DFT results

Within PBEsol, Cs3ScF6 [Fm-3m] is found to have an average volume per atom of 21.9 Å^3/atom.
CuLuP2 [No. 129] was studied in r²SCAN+SOC, where its formation energy equals -0.94 eV atom⁻¹.
NiO6Pb2W [No. 12] was studied in r²SCAN, where its average volume per atom equals 12.6 Å^3/atom.
Within MACE-MPA-0 (machine-learned potential), Ag7Ga [No. 69] is found to have a G_Hill of 19.02 GPa, an E_VRH of 52.66 GPa, a Voigt-Reuss-Hill Poisson ratio ν_VRH of 0.384, a longitudinal wave velocity of the polycrystalline aggregate of 3.247 km/s, a S-wave velocity of the polycrystalline material of 1.407 km/s and a θD^el of 181.2 K.
Sc2O3 [P63/mmc] (on the lattice of Ga2O3) was studied in PBEsol, where its average nearest-neighbor distance equals 1.946 Å and its average distance from the Sc site to the atoms in its nearest-neighbour shell equals 1.986 Å.
Within PET-OMat-S (machine-learned potential), HfNbCoSi2 [C2/m] (remark: without LO-TO splitting) is found to have a highest Γ-point phonon frequency of 468 cm⁻¹.
HfNbO4 [No. 7] was studied in PBEsol, where its avg. NN distance at the Nb site (7 neighbors) equals 2.099 Å.
Within GW (G0W0 from HSE06), Al4InN7Sc2 [No. 160] (biaxially strained by -1% in the (0001) plane) is found to have a computed band-gap energy of 2.99 eV.
Within vdW-DF-cx, Lu2IrCo [P4/mmm] is found to have a net spin moment of 0.09 μ_B/atom.
Within PBEsol+DMFT, Mn3N [No. 182] (biaxially strained by +0.8% in the (10-10) plane) is found to have a maximum long-time d-shell magnetic moment in the paramagnetic phase of 3.198 μB and a maximum instantaneous local moment of a d shell of 3.463 μB.
Within PET-OMat-S (machine-learned potential), Co3NiS6 [No. 148] is found to have a G_Hill of 42.91 GPa, an E_VRH of 109.3 GPa, an elastic modulus C11 of 173.3 GPa, an elastic modulus C12 of 63.87 GPa, an elastic modulus C13 of 49.03 GPa and an elastic modulus C33 of 93.13 GPa.
Within r²SCAN, AgCo3NbNi [No. 160] is found to have a net spin moment of 0.70 μ_B/atom.